HgCdS2 (I-42d) by HSE (remark: or more) => min[E_CB2(k) − E_CB1(k)] for k near the CBM (HSE06) 3 eV